## AuCu2PtTi2Zn2 [P-4m2]
r²SCAN results
resistivity times mean free path along worst axis: 13.9 ×10⁻¹⁶ Ω m²

## Ag6Sn [R-3m]
r²SCAN results
resistivity times mean free path along worst axis: 12.6 ×10⁻¹⁶ Ω m²

## Cu2GeRh [Fmmm]
r²SCAN results
resistivity times mean free path along worst axis: 16.7 ×10⁻¹⁶ Ω m²

## Co3Ni2 [R-3m]
r²SCAN results
resistivity times mean free path along worst axis: 10.7 ×10⁻¹⁶ Ω m²
spin polarisation of current: 48 %

## Cu3Ni2Zn2 [P-1]
r²SCAN results
resistivity times mean free path along worst axis: 8.47 ×10⁻¹⁶ Ω m²

## InNi2Pr2 [P4/mbm]
r²SCAN results
resistivity times mean free path along worst axis: 19.6 ×10⁻¹⁶ Ω m²

## B2CFe2Sc2 [C2/m]
r²SCAN results
resistivity times mean free path along worst axis: 65.3 ×10⁻¹⁶ Ω m²

## Y6Pd2Al [Immm]
r²SCAN results
resistivity times mean free path along worst axis: 51.9 ×10⁻¹⁶ Ω m²

## Al8AuRh2 [C2/m]
r²SCAN results
resistivity times mean free path along worst axis: 37.5 ×10⁻¹⁶ Ω m²

## InNi4Sb3Sr2 [P-4m2]
r²SCAN results
resistivity times mean free path along worst axis: 20.4 ×10⁻¹⁶ Ω m²

## B2Fe5GeHf2 [P4/mbm]
r²SCAN results
resistivity times mean free path along worst axis: 41.6 ×10⁻¹⁶ Ω m²
spin polarisation of current: 25 %

## Cr2Zr [I4_1/amd]
r²SCAN results
resistivity times mean free path along worst axis: 19.8 ×10⁻¹⁶ Ω m²